DFT results

Fm-3m Rh(100) on F-43m CuI(100) by r2SCAN+rVV10 with HSE06 band edges (remark: this method failed a lab check: a barrier's change between two metals on one substrate) -> Schottky barrier Φ_n 2.01 eV, Schottky barrier Φ_p 0.547 eV
Fm-3m TaC(100) contact on P42/mnm MgH2(100) by r2SCAN+rVV10 with HSE06 band edges (remark: this method failed a lab check: a barrier's change between two metals on one substrate) -> Schottky barrier Φ_n 1.36 eV, Schottky barrier Φ_p 3.52 eV
P63/mmc PdTe(10-10) contact on Pmc21 AlGaN2(100) [wurtzite (11-20)] by r2SCAN+rVV10 with HSE06 band edges (remark: this method failed a lab check: a barrier's change between two metals on one substrate) -> Schottky barrier Φ_n 2.12 eV, Schottky barrier Φ_p 2.27 eV
V(110)/orthorhombic perovskite-structured LaScO3(010) by r2SCAN+rVV10 with HSE06 band edges -> Schottky barrier Φ_n 1.94 eV
Fdd2 Y3Ge5(011) contact on I-42d CdSnP2(100) by r2SCAN+rVV10 with HSE06 band edges (remark: this method failed a lab check: a barrier's change between two metals on one substrate) -> Schottky barrier Φ_n 0.226 eV, Schottky barrier Φ_p 0.973 eV
AuGa2 on Ga2AsP(110) by r2SCAN with HSE06 band edges (remark: this method failed a lab check: a barrier's change between two contacts on one III–V crystal; this method failed a lab check: a barrier's change between two nitrides or other such compounds on Si or Ge) -> Schottky barrier Φ_n 1.25 eV, Schottky barrier Φ_p 0.563 eV
P63/mmc NbSe2(0001) contact on Ibam SiSe2(010) by r2SCAN+rVV10 with HSE06 band edges (remark: this method failed a lab check: a barrier's change between two metals on one substrate) -> Schottky barrier Φ_n 1.98 eV, Schottky barrier Φ_p 0.676 eV
Ti(0001)/Hf-ended orthorhombic perovskite-structured SrHfO3(010) by r2SCAN+rVV10 with HSE06 band edges -> Schottky barrier Φ_n 1.64 eV
I4/mcm CuAl2(101) contact on P63/m PrBr3(10-10) by r2SCAN+rVV10 with HSE06 band edges (remark: this method failed a lab check: a barrier's change between two metals on one substrate; 4f levels left out) -> Schottky barrier Φ_n 0.836 eV, Schottky barrier Φ_p 3.47 eV
Pm-3m YZn(110) contact on Pnma ScAlO3(100) by r2SCAN+rVV10 with HSE06 band edges (remark: this method failed a lab check: a barrier's change between two metals on one substrate) -> Schottky barrier Φ_n 1.73 eV, Schottky barrier Φ_p 4.80 eV
P63/mmc Re(0001) contact on Fdd2 PdF4(100) by r2SCAN+rVV10 with HSE06 band edges (remark: this method failed a lab check: a barrier's change between two metals on one substrate) -> Schottky barrier Φ_n 0.470 eV, Schottky barrier Φ_p 2.49 eV
I4/mmm ZrH2(101) contact on F-43m AlAs(110) by r2SCAN+rVV10 with HSE06 band edges (remark: this method failed a lab check: a barrier's change between two metals on one substrate) -> Schottky barrier Φ_n 0.601 eV, Schottky barrier Φ_p 1.38 eV